Computed values

## AgCu2AsTe4 in #121, +0.8% biaxial strain parallel to (001)
PET-OMAD-S (machine-learned potential) results
energy relative to the unstrained cell: 0.520 meV/atom
mean in-plane stress, positive in tension: 0.388 GPa

## GeSe2O6 in #14, under biaxial strain of +1% in the (100) plane, other dimensions fixed
r²SCAN results
energy relative to the unstrained cell: 0.810 meV/atom
mean in-plane stress, positive in tension: 0.914 GPa